Computed values

Compound  Symmetry  Case  Functional  Remark  Conduction-band effective mass [m_0]
monoclinic Mg3Zn3S2Se4  Cm, monoclinic  -  PBEsol  -  0.16
trigonal P2Se3 (diphosphorus triselenide)  P-3m1, trigonal  -  r2SCAN+D3(BJ)  doubtful: the gap is so narrow that the bands may be inverted  0.10
monoclinic GdNbO4 (gadolinium niobate)  C2/c, monoclinic  ε_[010] = +2%, uniaxial  r²SCAN  doubtful  1.25
gamma-nitrogen  -  -  HSE06+D3  -  1.24
cubic Sr2LuFeO6  Fm-3m, cubic  -  TM  not the ground state  0.69
trigonal IrSF  P3m1, trigonal  -  SCAN+rVV10  doubtful  1.22
orthorhombic SrSnS2  Amm2, orthorhombic  -  rev-vdW-DF2  doubtful: the gap is so narrow that the bands may be inverted  0.15
In3GaTe4  -  sheet, -0.75% uniaxial strain along a shortest lattice vector  PBEsol  doubtful  0.18
CaIrO3-type magnesium metagermanate  -  -  PBEsol  -  0.28
C7H3ClN2O2  P-1  at 1.5 GPa  r2SCAN+D3(BJ)-ATM  doubtful  7.37
calcium carbide-III  C2/m, monoclinic  -  r²SCAN  -  0.52
C10H3Br2Cl2IN2  P1  at 1 GPa  LDA  -  3.52
monoclinic C16H6Cl2N4  P21/c, monoclinic  under 1.5 GPa  HSE06+D3(BJ)  -  2.01
cubic KNaMnH6  F-43m, cubic  -  PBEsol  -  2.24
triclinic C7H6N4O  P-1, triclinic  -  r2SCAN+D3(BJ)  doubtful  5.34
monoclinic C2H8N4O3  P21/c, monoclinic  under 1.5 GPa  r2SCAN+D3(BJ)  doubtful  2.22